Relaxed structures from a DFT study of these cases:
- the Σ43 (335)[1-10] symmetric tilt grain boundary in fcc Cu; pulled along its normal at 0 K with the lateral lattice held, 44-site bicrystal 2.5 Å across at its narrowest with boundaries 12 Å apart
- a perfect crystal of fcc Cu; pulled normal to (335) at 0 K with the lateral lattice held and no shear, in its smallest cell

They can include metastable forms, forms that only their symmetry keeps from distorting, and reference structures, such as a clean host or a free molecule. Many lattices were held, and may come from another functional. Learned potentials proposed many of the starting structures, and made any amorphous part.

A periodic cell (44 Cu atoms), relaxed in r2SCAN with the lattice held, which leaves a tensile stress of 0.7 GPa along z:
44
Lattice="2.5334 0 0 -1.2667 8.3064 0 0 0 24.2508" pbc="T T T"
Cu -0.008 7.529 0.111
Cu -0.007 3.641 0.858
Cu 1.258 1.524 0.993
Cu -0.008 5.85 2.031
Cu 1.259 7.974 2.136
Cu 1.259 3.895 2.937
Cu -0.008 1.819 3.332
Cu -0.008 8.077 4.189
Cu 1.259 5.959 4.355
Cu -0.008 3.862 5.058
Cu 1.26 1.768 5.594
Cu 1.259 7.939 6.29
Cu -0.008 5.831 6.621
Cu 1.258 3.718 7.22
Cu -0.007 1.597 7.785
Cu -0.006 7.776 8.458
Cu 1.26 5.666 8.834
Cu -0.009 3.54 9.386
Cu 1.258 1.453 9.96
Cu 1.262 7.546 10.693
Cu -0.004 5.384 10.99
Cu -0.002 2.881 11.788
Cu 1.265 0.777 12.236
Cu 1.265 4.665 12.983
Cu -0.002 6.783 13.118
Cu 1.266 2.457 14.157
Cu -0.002 0.332 14.261
Cu -0.001 4.413 15.062
Cu 1.266 6.489 15.458
Cu 1.265 0.232 16.314
Cu -0.002 2.35 16.481
Cu 1.266 4.448 17.183
Cu -0.001 6.541 17.72
Cu -0.001 0.37 18.416
Cu 1.266 2.478 18.746
Cu 0.001 4.59 19.345
Cu 1.267 6.71 19.911
Cu 1.265 0.53 20.585
Cu -0.002 2.641 20.959
Cu 1.268 4.766 21.511
Cu 0.001 6.854 22.085
Cu -0.003 0.76 22.818
Cu 1.263 2.923 23.115
Cu 1.26 5.425 23.913

A periodic cell (44 Cu atoms), relaxed in r2SCAN with the lattice held, which leaves a tensile stress of 6.1 GPa along z:
44
Lattice="2.5334 0 0 -1.2667 8.3064 0 0 0 24.9783" pbc="T T T"
Cu -0.004 7.829 0.064
Cu -0.005 3.939 0.851
Cu 1.26 1.816 1.15
Cu 1.261 8.16 2.121
Cu -0.008 6.024 2.212
Cu 1.259 3.935 3.001
Cu -0.008 1.842 3.537
Cu -0.007 8.002 4.229
Cu 1.26 5.879 4.581
Cu -0.007 3.762 5.221
Cu 1.26 1.638 5.791
Cu 1.26 7.795 6.404
Cu -0.007 5.678 6.872
Cu 1.259 3.553 7.45
Cu -0.007 1.416 8.015
Cu -0.008 7.587 8.63
Cu 1.259 5.465 9.131
Cu -0.008 3.331 9.669
Cu 1.258 1.223 10.241
Cu 1.258 7.334 10.898
Cu -0.009 5.17 11.348
Cu -0.006 2.601 12.107
Cu 1.26 0.474 12.553
Cu 1.26 4.364 13.34
Cu -0.004 6.487 13.638
Cu -0.005 0.143 14.61
Cu 1.263 2.278 14.701
Cu -0.004 4.367 15.49
Cu 1.262 6.46 16.025
Cu 1.262 0.299 16.719
Cu -0.004 2.423 17.071
Cu 1.263 4.54 17.71
Cu -0.005 6.664 18.279
Cu -0.004 0.506 18.893
Cu 1.263 2.624 19.361
Cu -0.002 4.748 19.94
Cu 1.263 6.886 20.504
Cu 1.264 0.714 21.119
Cu -0.003 2.837 21.62
Cu 1.264 4.97 22.159
Cu -0.003 7.079 22.73
Cu -0.003 0.967 23.386
Cu 1.264 3.131 23.837
Cu 1.262 5.702 24.596

A periodic cell (44 Cu atoms), relaxed in r2SCAN with the lattice held, which leaves a tensile stress of 9.9 GPa along z:
44
Lattice="2.5334 0 0 -1.2667 8.3064 0 0 0 25.7058" pbc="T T T"
Cu 0.004 8.032 0.002
Cu 0.003 4.109 0.874
Cu 1.269 1.961 1.303
Cu 1.269 8.205 2.125
Cu 0 6.069 2.456
Cu 1.267 3.93 3.093
Cu 0.001 1.819 3.681
Cu 0 7.964 4.308
Cu 1.267 5.829 4.783
Cu 0 3.703 5.385
Cu 1.267 1.568 5.962
Cu 1.267 7.727 6.552
Cu -0.001 5.598 7.089
Cu 1.265 3.467 7.665
Cu -0.002 1.324 8.232
Cu -0.003 7.49 8.821
Cu 1.264 5.354 9.396
Cu -0.003 3.222 9.926
Cu 1.262 1.101 10.509
Cu 1.26 7.219 11.101
Cu -0.007 5.05 11.691
Cu -0.007 2.464 12.384
Cu 1.259 0.28 12.853
Cu 1.261 4.204 13.725
Cu -0.005 6.351 14.154
Cu -0.004 0.108 14.976
Cu 1.264 2.245 15.308
Cu -0.003 4.383 15.944
Cu 1.263 6.494 16.533
Cu 1.263 0.349 17.16
Cu -0.004 2.484 17.635
Cu 1.264 4.609 18.238
Cu -0.003 6.744 18.815
Cu -0.003 0.586 19.405
Cu 1.264 2.715 19.943
Cu -0.001 4.845 20.519
Cu 1.266 6.989 21.086
Cu 1.267 0.823 21.675
Cu 0 2.959 22.251
Cu 1.266 5.09 22.781
Cu 0.002 7.21 23.364
Cu 0.004 1.092 23.956
Cu 1.271 3.262 24.546
Cu 1.27 5.848 25.238

A periodic cell (44 Cu atoms), relaxed in r2SCAN with the lattice held, which leaves a tensile stress of 13.1 GPa along z:
44
Lattice="2.5334 0 0 -1.2667 8.3064 0 0 0 26.4333" pbc="T T T"
Cu 0 4.198 0.898
Cu 1.265 2.021 1.424
Cu 1.265 8.213 2.161
Cu -0.005 6.075 2.659
Cu 1.262 3.928 3.19
Cu -0.005 1.804 3.809
Cu -0.004 7.953 4.426
Cu 1.263 5.802 4.968
Cu -0.003 3.668 5.547
Cu 1.264 1.529 6.135
Cu 1.265 7.685 6.729
Cu -0.002 5.548 7.3
Cu 1.265 3.411 7.873
Cu -0.001 1.261 8.453
Cu 0 7.425 9.046
Cu 1.267 5.281 9.653
Cu 0 3.143 10.167
Cu 1.266 1.016 10.788
Cu 1.266 7.136 11.361
Cu -0.001 4.952 12.011
Cu -0.001 2.401 12.649
Cu 1.267 0.17 13.182
Cu 1.267 4.116 14.116
Cu 0.003 6.294 14.642
Cu 0.003 0.101 15.378
Cu 1.273 2.239 15.877
Cu 0.006 4.386 16.407
Cu 1.272 6.51 17.027
Cu 1.272 0.361 17.644
Cu 0.005 2.512 18.186
Cu 1.272 4.646 18.765
Cu 0.005 6.785 19.352
Cu 0.004 0.629 19.947
Cu 1.271 2.766 20.517
Cu 0.004 4.903 21.09
Cu 1.27 7.054 21.67
Cu 1.27 0.89 22.263
Cu 0.002 3.033 22.869
Cu 1.268 5.171 23.384
Cu 0.002 7.298 24.005
Cu 0.003 1.177 24.578
Cu 1.269 3.362 25.227
Cu 1.268 5.913 25.865
Cu 0.001 8.144 26.399

A periodic cell (44 Cu atoms), relaxed in r2SCAN with the lattice held, which leaves a tensile stress of 15.9 GPa along z:
44
Lattice="2.5334 0 0 -1.2667 8.3064 0 0 0 27.1608" pbc="T T T"
Cu 0.005 4.244 0.913
Cu 1.27 2.053 1.554
Cu 1.269 8.22 2.214
Cu 0 6.082 2.814
Cu 1.268 3.935 3.29
Cu 0.001 1.799 3.942
Cu 0.002 7.949 4.557
Cu 1.268 5.785 5.135
Cu 0.002 3.645 5.71
Cu 1.269 1.5 6.31
Cu 1.27 7.653 6.915
Cu 0.004 5.51 7.501
Cu 1.272 3.365 8.082
Cu 0.005 1.207 8.678
Cu 0.005 7.37 9.279
Cu 1.273 5.22 9.896
Cu 0.006 3.07 10.411
Cu 1.271 0.943 11.076
Cu 1.271 7.066 11.63
Cu 0.004 4.861 12.3
Cu 0.002 2.347 12.936
Cu 1.272 0.081 13.524
Cu 1.271 4.069 14.494
Cu 0.005 6.26 15.135
Cu 0.005 0.093 15.794
Cu 1.274 2.23 16.395
Cu 0.007 4.379 16.871
Cu 1.275 6.515 17.522
Cu 1.274 0.365 18.138
Cu 0.008 2.527 18.716
Cu 1.275 4.669 19.291
Cu 0.009 6.812 19.891
Cu 0.008 0.661 20.496
Cu 1.276 2.805 21.081
Cu 0.009 4.948 21.662
Cu 1.277 7.105 22.258
Cu 1.276 0.942 22.86
Cu 0.01 3.095 23.477
Cu 1.276 5.242 23.992
Cu 0.01 7.368 24.657
Cu 0.009 1.247 25.211
Cu 1.275 3.45 25.881
Cu 1.274 5.964 26.517
Cu 0.005 8.231 27.104

A periodic cell (44 Cu atoms), relaxed in r2SCAN with the lattice held, which leaves a tensile stress of 18.1 GPa along z:
44
Lattice="2.5334 0 0 -1.2667 8.3064 0 0 0 27.8884" pbc="T T T"
Cu -0.004 4.274 0.913
Cu 1.261 2.085 1.671
Cu 1.261 8.242 2.276
Cu -0.008 6.107 2.96
Cu 1.26 3.955 3.393
Cu -0.006 1.812 4.072
Cu -0.005 7.962 4.696
Cu 1.261 5.788 5.294
Cu -0.005 3.642 5.876
Cu 1.262 1.494 6.483
Cu 1.264 7.642 7.098
Cu -0.001 5.495 7.699
Cu 1.268 3.344 8.289
Cu 0.003 1.179 8.893
Cu 0.005 7.342 9.512
Cu 1.272 5.184 10.137
Cu 0.005 3.024 10.649
Cu 1.274 0.898 11.359
Cu 1.277 7.021 11.903
Cu 0.013 4.799 12.574
Cu 0.012 2.313 13.217
Cu 1.282 0.028 13.87
Cu 1.282 4.04 14.856
Cu 0.017 6.228 15.62
Cu 0.017 0.072 16.221
Cu 1.286 2.207 16.905
Cu 0.019 4.358 17.34
Cu 1.285 6.502 18.018
Cu 1.285 0.352 18.641
Cu 0.018 2.525 19.239
Cu 1.283 4.672 19.822
Cu 0.015 6.82 20.429
Cu 0.014 0.672 21.043
Cu 1.279 2.819 21.644
Cu 0.01 4.97 22.234
Cu 1.275 7.135 22.839
Cu 1.273 0.974 23.457
Cu 0.007 3.131 24.082
Cu 1.273 5.29 24.595
Cu 0.005 7.416 25.304
Cu 0.002 1.294 25.848
Cu 1.265 3.515 26.521
Cu 1.267 6.002 27.162
Cu -0.004 8.287 27.814

A periodic cell (44 Cu atoms), relaxed in r2SCAN with the lattice held, which leaves a tensile stress of 18.8 GPa along z:
44
Lattice="2.5334 0 0 -1.2667 8.3064 0 0 0 28.2521" pbc="T T T"
Cu -0.005 4.262 0.886
Cu 1.26 2.098 1.75
Cu 1.261 8.247 2.317
Cu -0.008 6.118 3.051
Cu 1.259 3.964 3.461
Cu -0.008 1.815 4.147
Cu -0.007 7.967 4.78
Cu 1.26 5.787 5.383
Cu -0.006 3.638 5.968
Cu 1.262 1.489 6.577
Cu 1.264 7.635 7.194
Cu 0 5.486 7.804
Cu 1.269 3.332 8.395
Cu 0.003 1.163 9.001
Cu 0.005 7.327 9.631
Cu 1.272 5.166 10.257
Cu 0.006 3 10.765
Cu 1.273 0.878 11.5
Cu 1.274 7.002 12.037
Cu 0.009 4.773 12.695
Cu 0.009 2.3 13.355
Cu 1.278 0.01 14.043
Cu 1.28 4.047 15.017
Cu 0.015 6.215 15.87
Cu 0.014 0.064 16.444
Cu 1.282 2.193 17.173
Cu 0.016 4.349 17.584
Cu 1.283 6.496 18.27
Cu 1.283 0.345 18.904
Cu 0.015 2.525 19.505
Cu 1.281 4.674 20.091
Cu 0.014 6.823 20.7
Cu 0.011 0.678 21.317
Cu 1.276 2.826 21.926
Cu 0.007 4.981 22.517
Cu 1.273 7.15 23.123
Cu 1.272 0.986 23.754
Cu 0.005 3.148 24.379
Cu 1.272 5.314 24.886
Cu 0.004 7.435 25.625
Cu 0.002 1.312 26.16
Cu 1.266 3.541 26.816
Cu 1.266 6.012 27.477
Cu -0.002 8.3 28.168

A periodic cell (44 Cu atoms), relaxed in PBEsol with the lattice held, which leaves a tensile stress of 0.8 GPa along z:
44
Lattice="2.5238 0 0 -1.2619 8.2749 0 0 0 24.1588" pbc="T T T"
Cu -0.006 7.464 0.108
Cu -0.001 3.587 0.852
Cu 1.262 1.478 0.975
Cu -0.002 5.798 1.999
Cu 1.259 7.913 2.133
Cu 1.261 3.872 2.922
Cu 0 1.805 3.3
Cu -0.002 8.06 4.178
Cu 1.261 5.948 4.312
Cu 0 3.866 5.03
Cu 1.262 1.784 5.563
Cu 1.261 7.934 6.268
Cu 0 5.833 6.579
Cu 1.261 3.73 7.183
Cu 0.001 1.619 7.75
Cu 0 7.774 8.425
Cu 1.262 5.672 8.789
Cu 0.001 3.555 9.341
Cu 1.263 1.476 9.917
Cu 1.263 7.547 10.65
Cu 0.001 5.39 10.94
Cu 0.003 2.902 11.733
Cu 1.265 0.804 12.188
Cu 1.264 4.679 12.93
Cu 0.002 6.789 13.056
Cu 1.265 2.469 14.081
Cu 0.002 0.353 14.212
Cu 0.003 4.399 15
Cu 1.264 6.465 15.383
Cu 1.264 0.213 16.257
Cu 0.002 2.324 16.394
Cu 1.265 4.407 17.109
Cu 0.003 6.489 17.644
Cu 0.002 0.338 18.348
Cu 1.264 2.438 18.658
Cu 0.004 4.541 19.262
Cu 1.265 6.651 19.829
Cu 1.263 0.495 20.505
Cu 0.002 2.598 20.868
Cu 1.268 4.715 21.42
Cu 0.006 6.792 21.996
Cu 0 0.722 22.73
Cu 1.262 2.879 23.019
Cu 1.259 5.366 23.813

A periodic cell (44 Cu atoms), relaxed in PBEsol with the lattice held, which leaves a tensile stress of 6.4 GPa along z:
44
Lattice="2.5238 0 0 -1.2619 8.2749 0 0 0 24.8836" pbc="T T T"
Cu -0.005 7.758 0.065
Cu -0.005 3.898 0.846
Cu 1.255 1.778 1.1
Cu 1.255 8.122 2.112
Cu -0.008 5.994 2.18
Cu 1.254 3.926 2.983
Cu -0.008 1.842 3.503
Cu -0.007 7.985 4.211
Cu 1.255 5.869 4.551
Cu -0.008 3.761 5.191
Cu 1.254 1.646 5.757
Cu 1.254 7.781 6.377
Cu -0.009 5.672 6.837
Cu 1.252 3.556 7.411
Cu -0.009 1.427 7.976
Cu -0.009 7.575 8.601
Cu 1.253 5.463 9.089
Cu -0.01 3.336 9.619
Cu 1.252 1.237 10.195
Cu 1.251 7.324 10.874
Cu -0.011 5.163 11.293
Cu -0.009 2.625 12.047
Cu 1.252 0.515 12.507
Cu 1.252 4.375 13.287
Cu -0.008 6.495 13.543
Cu -0.009 0.152 14.553
Cu 1.254 2.28 14.623
Cu -0.008 4.349 15.425
Cu 1.254 6.432 15.945
Cu 1.254 0.289 16.653
Cu -0.008 2.405 16.992
Cu 1.255 4.513 17.632
Cu -0.008 6.628 18.199
Cu -0.007 0.493 18.819
Cu 1.255 2.602 19.278
Cu -0.006 4.718 19.852
Cu 1.255 6.847 20.418
Cu 1.256 0.699 21.043
Cu -0.006 2.811 21.53
Cu 1.256 4.938 22.061
Cu -0.005 7.037 22.637
Cu -0.004 0.95 23.316
Cu 1.258 3.111 23.735
Cu 1.256 5.648 24.489

A periodic cell (44 Cu atoms), relaxed in PBEsol with the lattice held, which leaves a tensile stress of 10.6 GPa along z:
44
Lattice="2.5238 0 0 -1.2619 8.2749 0 0 0 25.6083" pbc="T T T"
Cu -0.004 7.964 0.01
Cu -0.004 4.073 0.866
Cu 1.256 1.935 1.259
Cu 1.256 8.176 2.119
Cu -0.007 6.045 2.406
Cu 1.255 3.918 3.071
Cu -0.008 1.819 3.657
Cu -0.008 7.94 4.289
Cu 1.254 5.813 4.748
Cu -0.009 3.697 5.358
Cu 1.253 1.57 5.936
Cu 1.252 7.703 6.524
Cu -0.01 5.583 7.057
Cu 1.251 3.461 7.633
Cu -0.011 1.324 8.199
Cu -0.011 7.467 8.793
Cu 1.25 5.343 9.36
Cu -0.012 3.216 9.888
Cu 1.248 1.103 10.469
Cu 1.248 7.197 11.081
Cu -0.015 5.034 11.645
Cu -0.014 2.464 12.34
Cu 1.248 0.303 12.814
Cu 1.249 4.192 13.67
Cu -0.013 6.331 14.062
Cu -0.012 0.088 14.923
Cu 1.252 2.22 15.212
Cu -0.01 4.347 15.875
Cu 1.252 6.447 16.461
Cu 1.252 0.326 17.093
Cu -0.01 2.452 17.553
Cu 1.253 4.57 18.162
Cu -0.009 6.696 18.739
Cu -0.008 0.563 19.329
Cu 1.255 2.683 19.862
Cu -0.007 4.806 20.437
Cu 1.255 6.942 21.003
Cu 1.255 0.799 21.597
Cu -0.006 2.924 22.165
Cu 1.255 5.05 22.693
Cu -0.005 7.163 23.274
Cu -0.003 1.069 23.885
Cu 1.259 3.232 24.449
Cu 1.258 5.802 25.146

A periodic cell (44 Cu atoms), relaxed in PBEsol with the lattice held, which leaves a tensile stress of 13.9 GPa along z:
44
Lattice="2.5238 0 0 -1.2619 8.2749 0 0 0 26.3331" pbc="T T T"
Cu -0.006 4.17 0.888
Cu 1.255 2.003 1.371
Cu 1.254 8.187 2.147
Cu -0.009 6.054 2.604
Cu 1.252 3.914 3.164
Cu -0.009 1.8 3.78
Cu -0.009 7.923 4.397
Cu 1.253 5.782 4.928
Cu -0.01 3.656 5.515
Cu 1.252 1.525 6.103
Cu 1.253 7.656 6.695
Cu -0.01 5.528 7.262
Cu 1.251 3.399 7.839
Cu -0.012 1.257 8.418
Cu -0.011 7.396 9.01
Cu 1.25 5.262 9.612
Cu -0.012 3.133 10.135
Cu 1.248 1.012 10.743
Cu 1.247 7.109 11.326
Cu -0.015 4.936 11.968
Cu -0.015 2.382 12.613
Cu 1.247 0.173 13.132
Cu 1.248 4.089 14.056
Cu -0.013 6.256 14.538
Cu 2.511 0.073 15.313
Cu 1.252 2.206 15.77
Cu -0.011 4.346 16.33
Cu 1.252 6.46 16.946
Cu 1.251 0.336 17.563
Cu -0.01 2.477 18.093
Cu 1.252 4.603 18.681
Cu -0.01 6.734 19.269
Cu -0.01 0.603 19.861
Cu 1.253 2.733 20.428
Cu -0.008 4.861 21.005
Cu 1.254 7.003 21.584
Cu 1.254 0.864 22.175
Cu -0.007 2.997 22.778
Cu 1.254 5.126 23.301
Cu -0.006 7.248 23.909
Cu -0.005 1.15 24.493
Cu 1.258 3.323 25.134
Cu 1.256 5.877 25.779
Cu -0.006 8.086 26.299

A periodic cell (44 Cu atoms), relaxed in PBEsol with the lattice held, which leaves a tensile stress of 16.7 GPa along z:
44
Lattice="2.5238 0 0 -1.2619 8.2749 0 0 0 27.0578" pbc="T T T"
Cu -0.004 4.23 0.906
Cu 1.258 2.044 1.491
Cu 1.258 8.194 2.195
Cu -0.006 6.06 2.771
Cu 1.256 3.917 3.26
Cu -0.006 1.793 3.907
Cu -0.005 7.92 4.526
Cu 1.258 5.766 5.096
Cu -0.004 3.632 5.677
Cu 1.257 1.497 6.276
Cu 1.258 7.627 6.878
Cu -0.005 5.49 7.462
Cu 1.257 3.356 8.048
Cu -0.005 1.208 8.64
Cu -0.005 7.344 9.239
Cu 1.258 5.202 9.857
Cu -0.005 3.068 10.381
Cu 1.255 0.944 11.025
Cu 1.254 7.042 11.589
Cu -0.008 4.857 12.274
Cu -0.008 2.329 12.891
Cu 1.254 0.08 13.467
Cu 1.254 4.028 14.437
Cu -0.008 6.214 15.018
Cu -0.01 0.065 15.723
Cu 1.255 2.198 16.299
Cu -0.007 4.342 16.789
Cu 1.256 6.466 17.434
Cu 1.255 0.339 18.053
Cu -0.006 2.492 18.624
Cu 1.254 4.626 19.204
Cu -0.007 6.761 19.803
Cu -0.007 0.631 20.405
Cu 1.256 2.768 20.989
Cu -0.007 4.903 21.576
Cu 1.255 7.051 22.167
Cu 1.255 0.915 22.766
Cu -0.008 3.055 23.385
Cu 1.255 5.191 23.907
Cu -0.005 7.316 24.553
Cu -0.005 1.216 25.118
Cu 1.257 3.403 25.8
Cu 1.258 5.928 26.418
Cu -0.004 8.177 26.996

A periodic cell (44 Cu atoms), relaxed in PBEsol with the lattice held, which leaves a tensile stress of 18.9 GPa along z:
44
Lattice="2.5238 0 0 -1.2619 8.2749 0 0 0 27.7826" pbc="T T T"
Cu -0.008 4.259 0.91
Cu 1.255 2.07 1.619
Cu 1.256 8.202 2.25
Cu -0.007 6.072 2.916
Cu 1.255 3.926 3.367
Cu -0.007 1.792 4.034
Cu -0.006 7.92 4.66
Cu 1.255 5.756 5.254
Cu -0.005 3.617 5.84
Cu 1.257 1.477 6.447
Cu 1.258 7.603 7.059
Cu -0.003 5.462 7.657
Cu 1.259 3.32 8.252
Cu -0.003 1.165 8.855
Cu -0.001 7.302 9.469
Cu 1.261 5.153 10.091
Cu -0.002 3.006 10.617
Cu 1.258 0.883 11.308
Cu 1.259 6.981 11.856
Cu -0.003 4.777 12.545
Cu -0.006 2.281 13.174
Cu 1.258 0.003 13.808
Cu 1.257 3.993 14.801
Cu -0.005 6.182 15.513
Cu -0.006 0.05 16.143
Cu 1.257 2.18 16.809
Cu -0.005 4.325 17.26
Cu 1.257 6.458 17.928
Cu 1.257 0.332 18.553
Cu -0.005 2.495 19.147
Cu 1.255 4.634 19.732
Cu -0.008 6.774 20.34
Cu -0.008 0.648 20.951
Cu 1.253 2.79 21.549
Cu -0.01 4.931 22.144
Cu 1.253 7.085 22.747
Cu 1.251 0.95 23.36
Cu -0.01 3.098 23.984
Cu 1.251 5.244 24.509
Cu -0.008 7.367 25.198
Cu -0.009 1.269 25.748
Cu 1.252 3.474 26.439
Cu 1.254 5.97 27.065
Cu -0.008 8.248 27.699

A periodic cell (44 Cu atoms), relaxed in PBEsol with the lattice held, which leaves a tensile stress of 19.7 GPa along z:
44
Lattice="2.5238 0 0 -1.2619 8.2749 0 0 0 28.145" pbc="T T T"
Cu -0.011 4.264 0.904
Cu 1.252 2.084 1.692
Cu 1.254 8.21 2.291
Cu -0.01 6.081 2.997
Cu 1.253 3.934 3.433
Cu -0.009 1.797 4.108
Cu -0.009 7.924 4.739
Cu 1.253 5.755 5.341
Cu -0.006 3.613 5.931
Cu 1.258 1.472 6.541
Cu 1.258 7.595 7.157
Cu -0.004 5.454 7.761
Cu 1.259 3.309 8.361
Cu -0.001 1.15 8.964
Cu -0.001 7.287 9.589
Cu 1.262 5.135 10.216
Cu -0.001 2.981 10.737
Cu 1.259 0.862 11.45
Cu 1.26 6.961 11.995
Cu 0 4.747 12.672
Cu -0.005 2.266 13.316
Cu -0.003 8.257 13.984
Cu 1.258 3.99 14.976
Cu -0.006 6.169 15.767
Cu -0.006 0.044 16.364
Cu 1.257 2.173 17.072
Cu -0.005 4.319 17.507
Cu 1.257 6.457 18.181
Cu 1.256 0.33 18.813
Cu -0.006 2.499 19.415
Cu 1.256 4.64 20.005
Cu -0.007 6.782 20.614
Cu -0.008 0.658 21.23
Cu 1.253 2.8 21.835
Cu -0.011 4.946 22.432
Cu 1.25 7.104 23.039
Cu 1.248 0.968 23.663
Cu -0.014 3.12 24.287
Cu 1.25 5.271 24.81
Cu -0.011 7.391 25.522
Cu -0.012 1.292 26.066
Cu 1.249 3.507 26.745
Cu 1.253 5.988 27.388
Cu -0.012 8.272 28.057

A periodic cell (44 Cu atoms), relaxed in PBEsol with the lattice held, which leaves a tensile stress of 20.0 GPa along z:
44
Lattice="2.5238 0 0 -1.2619 8.2749 0 0 0 28.3262" pbc="T T T"
Cu -0.01 4.256 0.89
Cu 1.253 2.091 1.736
Cu 1.253 8.213 2.316
Cu -0.009 6.086 3.048
Cu 1.253 3.937 3.476
Cu -0.008 1.798 4.149
Cu -0.007 7.927 4.786
Cu 1.254 5.755 5.39
Cu -0.007 3.612 5.983
Cu 1.257 1.471 6.591
Cu 1.256 7.593 7.208
Cu -0.003 5.451 7.819
Cu 1.261 3.304 8.416
Cu -0.001 1.144 9.021
Cu 0 7.282 9.651
Cu 1.264 5.128 10.278
Cu 0.001 2.972 10.797
Cu 1.26 0.854 11.521
Cu 1.261 6.955 12.063
Cu 0.001 4.736 12.732
Cu -0.004 2.261 13.385
Cu -0.002 8.252 14.074
Cu 1.261 3.993 15.056
Cu -0.002 6.158 15.9
Cu -0.003 0.037 16.478
Cu 1.259 2.161 17.211
Cu -0.004 4.31 17.638
Cu 1.257 6.45 18.313
Cu 1.257 0.322 18.95
Cu -0.004 2.494 19.554
Cu 1.258 4.636 20.146
Cu -0.005 6.779 20.755
Cu -0.007 0.656 21.373
Cu 1.253 2.798 21.982
Cu -0.011 4.944 22.579
Cu 1.251 7.104 23.184
Cu 1.251 0.967 23.816
Cu -0.009 3.12 24.443
Cu 1.252 5.277 24.96
Cu -0.01 7.393 25.686
Cu -0.01 1.292 26.227
Cu 1.25 3.513 26.896
Cu 1.254 5.988 27.548
Cu -0.009 8.271 28.238

A periodic cell (44 Cu atoms), relaxed in RPBE with the lattice held, which leaves a tensile stress of 0.4 GPa along z:
44
Lattice="2.6022 0 0 -1.3011 8.5319 0 0 0 24.9091" pbc="T T T"
Cu -0.009 7.736 0.11
Cu -0.007 3.75 0.882
Cu 1.294 1.572 1.015
Cu -0.008 6.02 2.09
Cu 1.294 8.204 2.183
Cu 1.294 4.011 3.017
Cu -0.006 1.875 3.424
Cu -0.006 8.298 4.29
Cu 1.297 6.122 4.485
Cu -0.006 3.964 5.195
Cu 1.296 1.812 5.745
Cu 1.295 8.149 6.448
Cu -0.006 5.983 6.809
Cu 1.294 3.811 7.413
Cu -0.005 1.632 7.993
Cu -0.003 7.978 8.675
Cu 1.297 5.809 9.08
Cu -0.008 3.626 9.635
Cu 1.295 1.482 10.225
Cu 1.3 7.743 10.97
Cu -0.001 5.518 11.291
Cu 0.002 2.939 12.102
Cu 1.302 0.779 12.564
Cu 1.302 4.767 13.333
Cu 0.002 6.944 13.475
Cu 1.302 2.5 14.545
Cu 0 0.316 14.638
Cu 0 4.511 15.468
Cu 1.301 6.646 15.883
Cu 1.301 0.224 16.746
Cu 0 2.401 16.938
Cu 1.302 4.558 17.647
Cu 0 6.711 18.203
Cu -0.002 0.373 18.905
Cu 1.3 2.539 19.263
Cu 0.002 4.709 19.866
Cu 1.303 6.889 20.45
Cu 1.299 0.542 21.131
Cu 0 2.711 21.534
Cu 1.307 4.894 22.088
Cu 0.003 7.037 22.68
Cu -0.006 0.777 23.427
Cu 1.296 3.003 23.746
Cu 1.291 5.577 24.556

A periodic cell (44 Cu atoms), relaxed in RPBE with the lattice held, which leaves a tensile stress of 4.6 GPa along z:
44
Lattice="2.6022 0 0 -1.3011 8.5319 0 0 0 25.6563" pbc="T T T"
Cu -0.002 8.026 0.064
Cu -0.003 4.042 0.872
Cu 1.298 1.859 1.168
Cu 1.299 8.383 2.171
Cu -0.003 6.187 2.279
Cu 1.297 4.041 3.079
Cu -0.004 1.89 3.631
Cu -0.003 8.217 4.337
Cu 1.298 6.036 4.711
Cu -0.004 3.861 5.358
Cu 1.297 1.679 5.944
Cu 1.298 8.006 6.572
Cu -0.004 5.831 7.06
Cu 1.296 3.649 7.644
Cu -0.006 1.453 8.228
Cu -0.006 7.793 8.861
Cu 1.295 5.613 9.38
Cu -0.006 3.422 9.918
Cu 1.294 1.258 10.513
Cu 1.293 7.535 11.196
Cu -0.009 5.306 11.653
Cu -0.008 2.677 12.422
Cu 1.293 0.497 12.892
Cu 1.293 4.48 13.701
Cu -0.007 6.664 13.993
Cu -0.007 0.138 15.001
Cu 1.296 2.333 15.107
Cu -0.006 4.479 15.908
Cu 1.295 6.63 16.458
Cu 1.295 0.303 17.165
Cu -0.006 2.485 17.54
Cu 1.296 4.66 18.186
Cu -0.006 6.842 18.772
Cu -0.005 0.515 19.4
Cu 1.296 2.69 19.889
Cu -0.004 4.872 20.472
Cu 1.297 7.067 21.056
Cu 1.298 0.728 21.688
Cu -0.004 2.908 22.208
Cu 1.297 5.099 22.746
Cu -0.003 7.263 23.342
Cu -0.001 0.986 24.022
Cu 1.3 3.214 24.48
Cu 1.299 5.845 25.249

A periodic cell (44 Cu atoms), relaxed in RPBE with the lattice held, which leaves a tensile stress of 7.7 GPa along z:
44
Lattice="2.6022 0 0 -1.3011 8.5319 0 0 0 26.4036" pbc="T T T"
Cu 0.003 8.218 0.003
Cu 0.003 4.201 0.893
Cu 1.302 1.997 1.32
Cu 1.302 8.425 2.182
Cu -0.001 6.227 2.51
Cu 1.301 4.033 3.169
Cu 0 1.867 3.779
Cu 0 8.178 4.421
Cu 1.301 5.985 4.908
Cu 0 3.803 5.526
Cu 1.302 1.61 6.121
Cu 1.302 7.935 6.725
Cu 0 5.749 7.281
Cu 1.3 3.561 7.867
Cu -0.001 1.358 8.453
Cu -0.002 7.693 9.06
Cu 1.3 5.5 9.652
Cu -0.001 3.31 10.186
Cu 1.298 1.133 10.793
Cu 1.296 7.418 11.409
Cu -0.006 5.186 12.006
Cu -0.005 2.535 12.714
Cu 1.296 0.3 13.205
Cu 1.295 4.317 14.095
Cu -0.004 6.521 14.522
Cu -0.004 0.094 15.383
Cu 1.299 2.291 15.712
Cu -0.003 4.485 16.371
Cu 1.298 6.652 16.981
Cu 1.298 0.34 17.623
Cu -0.003 2.533 18.111
Cu 1.299 4.716 18.729
Cu -0.003 6.909 19.323
Cu -0.003 0.583 19.927
Cu 1.299 2.769 20.482
Cu -0.001 4.957 21.069
Cu 1.3 7.16 21.654
Cu 1.301 0.825 22.261
Cu 0 3.017 22.854
Cu 1.3 5.208 23.388
Cu 0.002 7.384 23.994
Cu 0.003 1.099 24.611
Cu 1.305 3.332 25.207
Cu 1.304 5.982 25.915
